Computed values

When Ba<sub>3</sub>SrTaNbO<sub>9</sub> [P3m1, No. 156] is calculated with r²SCAN+rVV10, the theoretical smallest direct gap is 3.670 eV.